Calculated properties

r2SCAN+rVV10 run on hydroxylated α-cristobalite SiO2(101) (single silanols, 4.9 OH/nm²), band of the umbrella of CH3 bonded to N (mixed with the antisymmetric deformation of CH3 bonded to N; 6 modes per cell) at the reacting site after the step Zr-O-H* + Hf(NMe2)4 → Zr-O-Hf(NMe2)3* + HNMe2 (earlier: ZrCl4 binds at O-H and loses Cl as HCl, then H2O replaces the grafted group's Cl with OH, releasing HCl (three times)), supercell cross-section 1.6 nm² (remark: such values missed their lab check in r2SCAN+rVV10; the product may have lower forms) finished: min. harmonic freq. in the band = 1420 cm-1, highest harmonic frequency in the band = 1456 cm-1
rev-vdW-DF2 run on the reaction SiCl2N(CH3)2* → SiClN(CH3)2* + Cl* on Co/Si-terminated CoSi2(110) finished: Si-Cl bond length in the transition state (breaking bond) = 2.62 Å, imaginary frequency of the transition state (magnitude, rigid slab) = 32 cm-1, net Bader charge of the adsorbate at the transition state = -0.18 e, ZPE correction to the forward barrier = -0.04 eV
optB88-vdW//rev-vdW-DF2 run on SiCl4 adsorbed on Si-terminated Mo3Si(110) precovered with 5.9 I per nm², 1.35 nm² cell (remark: the same calculation in rev-vdW-DF2 missed its lab check on clean surfaces) finished: binding energy to the surface (negative if bound) = -0.43 eV, shift in adsorption energy vs. the clean surface (positive if weaker) = 0.11 eV
rev-vdW-DF2 run on adlayer of atomic Zr on Al-terminated D023-ZrAl3(110), cell cross-section 1.47 nm^2 finished: work function at a coverage of 13.6 per nm² = 3.49 eV, mean atoms-in-molecules (Bader) net charge per adsorbate at 13.6 per square nanometre = 0.22 e, work function at a coverage of 16.3 per nm² = 3.58 eV, mean atoms-in-molecules (Bader) net charge per adsorbate at 16.3 per square nanometre = 0.16 e